Calculated properties

Q: What does HSE06 + spin-orbit coupling give for positive charge carriers (holes) in LiB6C (space group Amm2, No. 38)?
A: The Seebeck coefficient S at T = 300 K and doping concentration 1e+18 cm⁻³ is 396 uV/K, the Seebeck coefficient S at T = 300 K and doping concentration 1e+19 cm⁻³ is 207 uV/K, the Seebeck coefficient S at T = 300 K and doping concentration 1e+20 cm⁻³ is 70 uV/K and the Seebeck coefficient S at T = 300 K and doping concentration 1e+21 cm⁻³ is 66 uV/K.

Q: What does HSE06 + spin-orbit coupling give for holes in KZn2(BO3)Br2 (space group R32)?
A: The Seebeck coefficient S at T = 300 K and doping concentration 1e+18 cm⁻³ is 596 uV/K, the Seebeck coefficient S at T = 300 K and doping concentration 1e+19 cm⁻³ is 398 uV/K, the Seebeck coefficient S at T = 300 K and doping concentration 1e+20 cm⁻³ is 211 uV/K and the Seebeck coefficient S at T = 300 K and doping concentration 1e+21 cm⁻³ is 84 uV/K.

Q: What does HSE06 + spin-orbit coupling give for n-type conduction in Ba3SbBO3 (space group P6_3/mmc, No. 194)?
A: The Seebeck coefficient S at T = 300 K and doping concentration 1e+21 cm⁻³ is -103 uV/K.

Task: estimate the HSE06 + spin-orbit coupling result for positive charge carriers (holes) in Pd3Ca2O8 (space group R-3m, No. 166) (remark: The holes are so heavy that they may hop rather than move in bands, which the calculation assumes).
Answer: Seebeck coefficient S at T = 300 K and doping concentration 1e+18 cm⁻³ 800 uV/K, Seebeck coefficient S at T = 300 K and doping concentration 1e+19 cm⁻³ 602 uV/K, Seebeck coefficient S at T = 300 K and doping concentration 1e+20 cm⁻³ 404 uV/K and Seebeck coefficient S at T = 300 K and doping concentration 1e+21 cm⁻³ 211 uV/K

Task: estimate the r2SCAN + spin-orbit coupling result for n-type conduction in B2S3 (space group P2_1/c, No. 14).
Answer: Seebeck coefficient S at T = 300 K and doping concentration 1e+18 cm⁻³ -513 uV/K, Seebeck coefficient S at T = 300 K and doping concentration 1e+19 cm⁻³ -316 uV/K, Seebeck coefficient S at T = 300 K and doping concentration 1e+20 cm⁻³ -133 uV/K and Seebeck coefficient S at T = 300 K and doping concentration 1e+21 cm⁻³ -20 uV/K

Q: What does r2SCAN + spin-orbit coupling give for n-type conduction in Cs2H6TeO6Cl2 (space group P2_1/c, No. 14)?
A: The Seebeck coefficient S at T = 300 K and doping concentration 1e+21 cm⁻³ is -20 uV/K.

Task: estimate the r2SCAN + spin-orbit coupling result for n-type conduction in GaLaOSe2 (space group Pca2_1, No. 29).
Answer: Seebeck coefficient S at T = 300 K and doping concentration 1e+21 cm⁻³ -29 uV/K

Task: estimate the HSE06 + spin-orbit coupling result for n-type conduction in BaTeSe (space group Imm2, No. 44).
Answer: Seebeck coefficient S at T = 300 K and doping concentration 1e+21 cm⁻³ -1 uV/K